First-principles data

Compound & Symmetry & System & Method & Remark & Result \\
\hline
Ba$_3$Pt$_2$AuAs$_3$ & R32 & - & PET-MAD-S 1.6 (machine-learned potential) & - & bulk modulus B$_0$ 61 GPa \\
In2AlSb3 & P3m1 & - & HSE06 hybrid DFT & - & calculated E$_g$ 0.79 eV \\
Nb2RuCo & P4/mmm & - & r2SCAN meta-GGA & - & frequency of the lowest Γ-point optical mode (negative values denote imaginary frequencies) 108.7 cm^-1 \\
Rb$_2$VCl$_3$F & Immm & - & r2SCAN meta-GGA & not the ground state & E$_f$ -2.29 eV/atom \\
F & R-3m & at 4 GPa & vdW-DF-cx & - & frequency of the lowest Γ-point optical mode (negative values denote imaginary frequencies) 65.34 cm^-1 \\
Sc$_2$TiN$_3$ & Immm & in the Sc$_2$ZrN$_3$ lattice & HSE06 hybrid DFT & - & calculated E$_g$ 0.00 eV \\
cubic Laves phase TiCo$_2$ & - & +3% biaxial (110) strain at constant perpendicular cell length & DFT-LDA & - & near-Fermi-level density of states (DOS, window half-width ≈ 0.2 eV) 1.517 states/eV per atom \\
GaAl$_5$SbAs$_5$ & P3m1 & -4.5% biaxial (0001) strain at constant perpendicular cell length & HSE06 hybrid DFT & - & frequency of the lowest Γ-point optical mode (negative values denote imaginary frequencies) 36.79 cm^-1 \\
FrTlBr$_2$ & R$\bar{3}$m & - & r2SCAN meta-GGA & - & static dielectric constant κ 10.7 \\
Ta3Mg & P4/mmm & on the lattice of Ta3In & HSE06 hybrid DFT & - & calculated E$_g$ 0.00 eV \\
AlInW2O8 & P-3m1 & - & HSE12s & - & calculated E$_g$ (direct) 5.296 eV \\
PbGe$_2$ & P$\bar{3}$m1 & - & DFT (PBEsol) & - & volume 28.6 Å³/atom \\